a parallel bilayer of MgCl2 on HfS2 in AbC AbC stacking, sites lettered from the bottom, anions in capitals, strained to a common lattice by DFT (LDA) (remark: not checked against measurements) -> valence band edge referenced to the upper vacuum level -6.278 eV, CBM vs. vacuum (top surface) -5.322 eV
bilayer MoSSe with the S–S interface (Se–Mo–S/S–Mo–Se) and AbA BcB stacking, compressive normal stress of 1 GPa across the layers, letters run bottom to top, capital letters denote anions by optB86b-vdW (remark: not checked against measurements) -> valence band edge referenced to the upper vacuum level -4.761 eV, CBM vs. vacuum (top surface) -3.919 eV
SnSSe(S-Sn-Se)/SnS2 in AbC AbC stacking, SnSSe on top and its atoms listed from the bottom, stacking written from the bottom layer up, anion sites capitalized, lattice mismatch fully accommodated by strain by rev-vdW-DF2 (remark: not checked against measurements) -> valence band edge referenced to the upper vacuum level -6.047 eV, CBM vs. vacuum (top surface) -5.278 eV
antiparallel AbC AccA stacking of a GaSe-prototype AlSe layer on a PtSe2 layer, stacking written from the bottom layer up, anion sites capitalized, lattice mismatch fully accommodated by strain by optB86b-vdW (remark: not checked against measurements) -> valence band edge referenced to the upper vacuum level -5.413 eV, CBM vs. vacuum (top surface) -4.220 eV
a bilayer of ZrSSe (Se-Zr-S from the bottom) on SnS2 in AbC BcA stacking, sites lettered from the bottom, anions in capitals, strained to a common lattice by r2SCAN+rVV10 (remark: not checked against measurements) -> energy of the valence band top at the Gamma point measured from the vacuum level above -6.114 eV, layer 1 contribution to the VBM (layers counted from the bottom) 0.00 %, layer 2 contribution to the VBM (layers counted from the bottom) 100 %, conduction band edge at M with respect to the vacuum level above the slab -5.264 eV, fraction of the CBM state localized on layer 1 from the bottom 35 %, fraction of the CBM state localized on layer 2 from the bottom 65 %
monolayer GaSe-type AlSe on a polar monolayer of CuInP2Se6, √3×√3 on 1×1 cells, rotated by 30°, the polar layer strained to fit, the polar layer's dipole towards GaSe-type AlSe, which lies on its side with the Cu by rev-vdW-DF2 with spin-orbit coupling (remark: not checked against measurements) -> valence band edge with respect to the vacuum above, at Γ of the supercell's folded zone -5.598 eV, layer 1 contribution to the VBM (layers counted from the bottom) 100 %, layer 2 contribution to the VBM (layers counted from the bottom) 0.00 %, E_C(supercell Γ) − E_vac(top) -4.702 eV, fraction of the CBM state localized on layer 1 from the bottom 94 %, fraction of the CBM state localized on layer 2 from the bottom 6 %
bilayer of α-In2Se3-type Ga2Te3 (fourfold side down) in AbBcA CaAbC stacking, bottom-up stacking notation, uppercase anions by rev-vdW-DF2 (remark: not checked against measurements; rough, as the gap is nearly or fully closed; a layer's own planes slip at some shifts, so it may keep its form only by symmetry) -> valence band edge referenced to the upper vacuum level -5.274 eV, CBM vs. vacuum (top surface) -5.336 eV
an NbOI2-type monolayer of TaOClI (Cl and I on alternate bridges, with the metals paired across Cl), relaxed from a polar start by r2SCAN+rVV10 (remark: not checked against measurements; it has no polar well) -> valence band maximum relative to the vacuum above (at X) -5.761 eV, Y-point conduction-band minimum (CBM) measured from the upper-surface vacuum level -4.631 eV
PtSSe/PtS2 heterobilayer (top/bottom) in AbC/AcB stacking, upper layer S-Pt-Se bottom to top, stacking written from the bottom layer up, anion sites capitalized, lattice mismatch fully accommodated by strain by optB86b-vdW (remark: not checked against measurements) -> valence band edge referenced to the upper vacuum level -5.139 eV, CBM vs. vacuum (top surface) -4.307 eV
HfSSe (Se-Hf-S from the top) on ZrS2 in the AbC BcA stacking, stacking written from the bottom layer up, anion sites capitalized, lattice mismatch fully accommodated by strain by rev-vdW-DF2 (remark: not checked against measurements) -> valence band edge referenced to the upper vacuum level -5.894 eV, CBM vs. vacuum (top surface) -5.532 eV
bilayer of BiTeBr (Te-Bi-Br from the bottom) in AbC AcB stacking, bottom-up stacking notation, uppercase anions by optB86b-vdW (remark: not checked against measurements) -> valence band edge referenced to the upper vacuum level -6.628 eV, CBM vs. vacuum (top surface) -5.621 eV
a bilayer of α-In2Se3-type In2Te3 (fourfold side down) in AbBcA BaAcB stacking, sites lettered from the bottom, anions in capitals by HSE06 on r2SCAN+rVV10 geometries (remark: not checked against measurements; a layer's own planes slip at some shifts, so it may keep its form only by symmetry) -> valence band edge relative to the vacuum level above the top surface (at 0.29 of the distance from Γ to M) -5.973 eV, layer 1 contribution to the VBM (layers counted from the bottom) 0.00 %, layer 2 contribution to the VBM (layers counted from the bottom) 100 %, zone-center conduction-band minimum (CBM) measured from the upper-surface vacuum level -5.602 eV, fraction of the CBM state localized on layer 1 from the bottom 90 %, fraction of the CBM state localized on layer 2 from the bottom 10 %
AbbA-BccB-CaaC-AccA-stacked 4-layer GaS, bottom-up stacking notation, uppercase anions by HSE06 on r2SCAN+rVV10 geometries (remark: not checked against measurements) -> energy of the valence band top at the Gamma point measured from the vacuum level above -6.279 eV, layer 1 contribution to the VBM (layers counted from the bottom) 13 %, layer 2 contribution to the VBM (layers counted from the bottom) 37 %, layer 3 contribution to the VBM (layers counted from the bottom) 37 %, layer 4 contribution to the VBM (layers counted from the bottom) 13 %, conduction band edge at M with respect to the vacuum level above the slab -3.731 eV
4-layer stack of GaSe in AbbA CaaC BccB CbbC stacking, bottom-up stacking notation, uppercase anions by optB86b-vdW (remark: not checked against measurements) -> valence band edge referenced to the upper vacuum level -5.382 eV, CBM vs. vacuum (top surface) -4.266 eV
6-layer WS2 in AbA BcB CaC BcB AbA BcB stacking, bottom-up stacking notation, uppercase anions by optB86b-vdW (remark: not checked against measurements) -> valence band edge referenced to the upper vacuum level -5.299 eV, CBM vs. vacuum (top surface) -4.225 eV
bilayer of GaSe-type Ga2SeTe (Se-Ga-Ga-Te from the bottom) in AbbA CaaC stacking, bottom-up stacking notation, uppercase anions by rev-vdW-DF2 (remark: not checked against measurements) -> valence band edge referenced to the upper vacuum level -4.969 eV, CBM vs. vacuum (top surface) -4.163 eV
CuInP2S6-type monolayer of AgGaP2Se6, energy-minimized from a polar starting model by DFT (LDA) (remark: not checked against measurements; it has no polar well) -> valence band edge referenced to the upper vacuum level -5.509 eV, CBM vs. vacuum (top surface) -4.519 eV
bilayer of WSiGeN4 (N-Si-N-W-N-Ge-N from the bottom) on WSiGeN4 (N-Ge-N-W-N-Si-N from the bottom) in AbBcBbA BcCaCcB stacking, bottom-up stacking notation, uppercase anions by rev-vdW-DF2 with spin-orbit coupling (remark: not checked against measurements) -> VB maximum position w.r.t. the vacuum above the slab (at 0.03 of the Γ→K segment) -5.559 eV, layer 1 contribution to the VBM (layers counted from the bottom) 95 %, layer 2 contribution to the VBM (layers counted from the bottom) 5 %, K-point conduction-band minimum (CBM) measured from the upper-surface vacuum level -4.088 eV, fraction of the CBM state localized on layer 1 from the bottom 0.00 %, fraction of the CBM state localized on layer 2 from the bottom 100 %
bilayer WSSe with the Se–Se interface (S–W–Se/Se–W–S) and AbA BcB stacking, biaxial strain ε = -4%, site order: bottom to top, uppercase = anion by HSE06 on r2SCAN+rVV10 geometries (remark: not checked against measurements) -> E_VBM(K) − E_vac (top side) -6.082 eV, layer 1 contribution to the VBM (layers counted from the bottom) 1 %, layer 2 contribution to the VBM (layers counted from the bottom) 99 %, conduction-band minimum (CBM) located 0.53 of the way from Γ to K, measured from the upper-surface vacuum level -4.135 eV, fraction of the CBM state localized on layer 1 from the bottom 54 %, fraction of the CBM state localized on layer 2 from the bottom 46 %
α-In2Se3-type AlGaSe3 monolayer ordered Se-Al-Se-Ga-Se upward, geometry optimized from a polar guess, CN 4 metal at the bottom and CN 6 metal at the top by HSE06 on r2SCAN+rVV10 geometries (remark: not checked against measurements; another form is lower than the polar one) -> valence band edge relative to the vacuum level above the top surface (at 0.28 of the distance from Γ to M) -6.630 eV, conduction band edge at M with respect to the vacuum level above the slab -4.765 eV
an α-In2Se3-type monolayer of AlGaSSe2 (Se-Al-S-Ga-Se from the bottom), relaxed from a polar start, fourfold metal below and sixfold above by DFT (r2SCAN) (remark: not checked against measurements; the polar form is unstable; another form is lower than the polar one) -> valence band edge referenced to the upper vacuum level -6.603 eV, CBM vs. vacuum (top surface) -4.849 eV
HfSSe/SnS2 heterobilayer (top/bottom) in AbC/BaC stacking, upper layer Se-Hf-S bottom to top, stacking written from the bottom layer up, anion sites capitalized, lattice mismatch fully accommodated by strain by optB86b-vdW (remark: not checked against measurements) -> valence band edge referenced to the upper vacuum level -5.888 eV, CBM vs. vacuum (top surface) -5.421 eV
monolayer H-MoTe2 on a monolayer of polar CuGaP2Se6, √3×√3 on 1×1 cells, rotated by 30°, the polar layer strained to fit, the polar layer's dipole away from H-MoTe2, which lies on its side without the Cu by r2SCAN+rVV10 (remark: not checked against measurements; the polarity is only the starting one, as the polar layer doesn't keep both) -> valence band edge with respect to the vacuum above, at Γ of the supercell's folded zone -5.083 eV, layer 1 contribution to the VBM (layers counted from the bottom) 0.00 %, layer 2 contribution to the VBM (layers counted from the bottom) 100 %, conduction band minimum relative to the vacuum above (at K in the supercell's folded zone) -4.201 eV, fraction of the CBM state localized on layer 1 from the bottom 96 %, fraction of the CBM state localized on layer 2 from the bottom 4 %
ZrSSe(S-Zr-Se)/PtSe2 in AbC AbC stacking, ZrSSe on top and its atoms listed from the bottom, stacking written from the bottom layer up, anion sites capitalized, lattice mismatch fully accommodated by strain by HSE06 on r2SCAN+rVV10 geometries (remark: not checked against measurements) -> energy of the valence band top at the Gamma point measured from the vacuum level above -6.132 eV, layer 1 contribution to the VBM (layers counted from the bottom) 98 %, layer 2 contribution to the VBM (layers counted from the bottom) 2 %, conduction band edge at M with respect to the vacuum level above the slab -5.058 eV, fraction of the CBM state localized on layer 1 from the bottom 1 %, fraction of the CBM state localized on layer 2 from the bottom 99 %